Simulation summary

a free-standing (11-20) film of 8 cation layers cut from hexagonal (P-3m1) La2O3, indexed on a 3.9 × 3.9 × 6.1 Å cell, with 4 H2O taken up on each face per 41 Å² cell
functional: one-shot HSE06 on r2SCAN+rVV10 orbitals and geometries
remark: not checked against measurements
energy relative to bulk hexagonal (P-3m1) phase and free H2O at 0 K: -234.0 meV per cation